When Cs2GeF2Cl4 (space group I4/mmm) is calculated with r²SCAN+D3(BJ), the mean atomic volume is 27.4 Å3/atom.

When La5AgS8 (space group F-43m) is calculated with HISS, the mean atomic volume is 30.4 Å3/atom.